Q: What does RPBE give for the Ni vacancy on Al-terminated CsCl-type NiAl(100) (ideal cut, lowest-energy termination) (remark: not checked against measurements; this ideal face wouldn't be stable in equilibrium)?
A: The effective formation energy E_f,eff at T = 300 °C, referenced to the stoichiometric bulk is 0.33 eV.

Task: estimate the DFT-PBEsol result for a Si monovacancy in orthorhombic Ni2Si (Pnma) (remark: the same calculation in r2SCAN missed its lab check on diffusion in compounds).
Answer: effective E_f of the defect in stoichiometric material at 300 °C 1.13 eV

Task: estimate the DFT-r2SCAN result for interstitial Si in Ti5Si3 (P63/mcm) (remark: not checked against measurements; uses lower magnetic states in which it wasn't relaxed).
Answer: effective E_f of the defect in stoichiometric material at 300 °C 1.61 eV

Q: What does RPBE give for Mo on Si's site paired with one Si vacancy in Mo3Si (Pm-3n) (remark: the same calculation in r2SCAN missed its lab check on diffusion in compounds)?
A: The effective E_f of the defect in stoichiometric material at 300 °C is 4.53 eV.

Q: What does DFT-r2SCAN give for complex of one Zr atom on an Al site and one Al vacancy in tetragonal Al3Zr (I4/mmm) (D023 structure) (remark: this method missed its lab check on diffusion in compounds)?
A: The effective E_f of the defect in stoichiometric material at 300 °C is 3.09 eV.

Q: What does DFT-PBEsol give for the Hf vacancy defect on the FeB-type HfSi(001) surface terminated by both Hf and Si atoms (ideal cut, lowest-energy termination) (remark: not checked against measurements; this ideal face wouldn't be stable in equilibrium)?
A: The effective formation energy E_f,eff at T = 300 °C, referenced to the stoichiometric bulk is 0.68 eV.

Q: What does DFT-PBEsol give for V_CuV_Al in orthorhombic Cu3Al (Pmmn) (with the a axis shorter than b) (remark: the same calculation in r2SCAN missed its lab check on diffusion in compounds; its lowest form is 2 × Cu vacancy plus Cu on Al's site)?
A: The effective E_f of the defect in stoichiometric material at 300 °C is 2.38 eV.

Task: estimate the RPBE result for the Al vacancy on Ca-terminated I4/mmm Al4Ca(001) (ideal cut, lowest-energy termination) (remark: not checked against measurements; uses lower magnetic states in which it wasn't relaxed; this ideal face wouldn't be stable in equilibrium).
Answer: effective formation energy E_f,eff at T = 300 °C, referenced to the stoichiometric bulk 1.01 eV

Q: What does DFT-PBEsol give for the Rh adatom on the B20 RhSi(110) slab terminated by a layer of Si atoms (ideal cut, lowest-energy termination) (remark: not checked against measurements)?
A: The effective formation energy E_f,eff at T = 300 °C, referenced to the stoichiometric bulk is 1.29 eV.

Task: estimate the DFT-PBEsol result for the Ti adatom on Al/Ti-terminated L10 TiAl(110) (ideal cut) (remark: not checked against measurements; its lowest form is Ti on Al's site plus Al adatom; uses lower magnetic states in which it wasn't relaxed).
Answer: effective formation energy E_f,eff at T = 300 °C, referenced to the stoichiometric bulk 1.59 eV

Task: estimate the DFT-PBEsol result for the Al adatom on Al-terminated θ-CuAl2(001) (ideal cut, lowest-energy termination) (remark: not checked against measurements).
Answer: effective formation energy E_f,eff at T = 300 °C, referenced to the stoichiometric bulk 0.53 eV

Task: estimate the DFT-PBEsol result for an Al monovacancy in trigonal Ni2Al3 (P-3m1) (remark: the same calculation in r2SCAN missed its lab check on diffusion in compounds).
Answer: effective E_f of the defect in stoichiometric material at 300 °C 2.88 eV

Task: estimate the DFT-r2SCAN result for the Ni adatom on Ni/Si-terminated fluorite NiSi2(331) (ideal cut, lowest-energy termination) (remark: not checked against measurements; which defect holds an off-stoichiometry is unsure; this ideal face wouldn't be stable in equilibrium).
Answer: effective formation energy E_f,eff at T = 300 °C, referenced to the stoichiometric bulk 1.35 eV

Task: estimate the RPBE result for the aluminum vacancy at a C15-structured Al2La surface with (100) orientation and an outermost La layer (ideal cut, lowest-energy termination) (remark: not checked against measurements; its lowest form is La vacancy plus La on Al's site; uses lower magnetic states in which it wasn't relaxed; this ideal face wouldn't be stable in equilibrium).
Answer: effective formation energy E_f,eff at T = 300 °C, referenced to the stoichiometric bulk 0.17 eV

Task: estimate the DFT-r2SCAN result for Si vacancy in Rh2Si (Pnma) (remark: this method missed its lab check on diffusion in compounds).
Answer: effective E_f of the defect in stoichiometric material at 300 °C 1.43 eV

Q: What does DFT-r2SCAN give for the Ta adatom on the C40 TaSi2(10-10) slab terminated by a layer of Si atoms (top atoms shifted to the lowest form found in the cut's own cell) (remark: not checked against measurements; its lowest form is Ta on Si's site plus Si adatom; uses lower magnetic states in which it wasn't relaxed; this form of the face wouldn't be stable in equilibrium)?
A: The effective formation energy E_f,eff at T = 300 °C, referenced to the stoichiometric bulk is 1.72 eV.

Q: What does DFT-r2SCAN give for the Os adatom on Al-terminated CsCl-type OsAl(111) (ideal cut, lowest-energy termination) (remark: not checked against measurements; uses lower magnetic states in which it wasn't relaxed; this ideal face wouldn't be stable in equilibrium)?
A: The effective formation energy E_f,eff at T = 300 °C, referenced to the stoichiometric bulk is -0.34 eV.

Task: estimate the DFT-r2SCAN result for interstitial Zr in tetragonal Zr2Si (I4/mcm) (remark: not checked against measurements).
Answer: effective E_f of the defect in stoichiometric material at 300 °C 6.29 eV

Q: What does RPBE give for Re on Al's site paired with one Al vacancy in Re2Al (I4/mmm) (remark: the same calculation in r2SCAN missed its lab check on diffusion in compounds)?
A: The effective E_f of the defect in stoichiometric material at 300 °C is 3.73 eV.

Task: estimate the DFT-r2SCAN result for interstitial Si in hexagonal VSi2 (P6222) (remark: not checked against measurements).
Answer: effective E_f of the defect in stoichiometric material at 300 °C 4.56 eV

Q: What does RPBE give for the Si vacancy on Ni/Si-terminated MnP-type NiSi(010) (ideal cut) (remark: not checked against measurements; its lowest form is 2 × Si vacancy plus Si on Ni's site plus Ni adatom; a lower form of the defect may exist; this ideal face wouldn't be stable in equilibrium)?
A: The effective formation energy E_f,eff at T = 300 °C, referenced to the stoichiometric bulk is 0.54 eV.

Q: What does RPBE give for the Zr vacancy on the Al/Zr-terminated (111) surface of CrB-type ZrAl (ideal cut, lowest-energy termination) (remark: not checked against measurements; its lowest form is Al vacancy plus Al on Zr's site; uses lower magnetic states in which it wasn't relaxed)?
A: The effective formation energy E_f,eff at T = 300 °C, referenced to the stoichiometric bulk is 0.77 eV.

Task: estimate the RPBE result for a Ti monovacancy in orthorhombic TiSi2 (Cmcm) (remark: the same calculation in r2SCAN missed its lab check on diffusion in compounds).
Answer: effective E_f of the defect in stoichiometric material at 300 °C 0.81 eV

Task: estimate the DFT-PBEsol result for the Ru vacancy on CsCl-structured RuAl(100) with Al termination (ideal cut, lowest-energy termination) (remark: not checked against measurements; uses lower magnetic states in which it wasn't relaxed).
Answer: effective formation energy E_f,eff at T = 300 °C, referenced to the stoichiometric bulk 1.50 eV

Task: estimate the DFT-PBEsol result for a Ru monovacancy in tetragonal Ru2Al3 (I4/mmm) (remark: the same calculation in r2SCAN missed its lab check on diffusion in compounds; uses lower magnetic states in which it wasn't relaxed).
Answer: effective E_f of the defect in stoichiometric material at 300 °C 2.03 eV

Q: What does DFT-PBEsol give for V_AuV_Al in monoclinic AuAl (P21/m) (cell with β = 92°) (remark: the same calculation in r2SCAN missed its lab check on diffusion in compounds)?
A: The effective E_f of the defect in stoichiometric material at 300 °C is 1.60 eV.

Q: What does DFT-PBEsol give for the Pt adatom on the Pt termination of I4/mmm-Pt2Si(101) (ideal cut, lowest-energy termination) (remark: not checked against measurements; this ideal face wouldn't be stable in equilibrium)?
A: The effective formation energy E_f,eff at T = 300 °C, referenced to the stoichiometric bulk is 1.51 eV.

Q: What does RPBE give for the silicon adatom on the mixed palladium–silicon termination of Fe2P-type Pd2Si(11-21) (top atoms shifted to the lowest form found in the cut's own cell) (remark: not checked against measurements; the crystal distorts easily, so it may depend on the cell)?
A: The effective formation energy E_f,eff at T = 300 °C, referenced to the stoichiometric bulk is 0.74 eV.

Task: estimate the DFT-PBEsol result for the Al vacancy on Al-terminated P6/mmm Zr4Al3(0001) (ideal cut, lowest-energy termination) (remark: not checked against measurements).
Answer: effective formation energy E_f,eff at T = 300 °C, referenced to the stoichiometric bulk 1.23 eV

Task: estimate the RPBE result for interstitial Mo in rhombohedral Al5Mo (R-3c) (remark: not checked against measurements; its lowest form is Mo on Al's site plus Al interstitial).
Answer: effective E_f of the defect in stoichiometric material at 300 °C 5.98 eV and binding energy Eb (Mo on Al's site and Al interstitial, positive means attraction) 0.50 eV

Q: What does RPBE give for interstitial Y in YSi (Cmcm) (remark: not checked against measurements)?
A: The effective E_f of the defect in stoichiometric material at 300 °C is 6.42 eV.

Q: What does RPBE give for the Al adatom on Al/Lu-terminated L12 Al3Lu(111) (ideal cut) (remark: not checked against measurements; this ideal face wouldn't be stable in equilibrium)?
A: The effective formation energy E_f,eff at T = 300 °C, referenced to the stoichiometric bulk is -0.12 eV.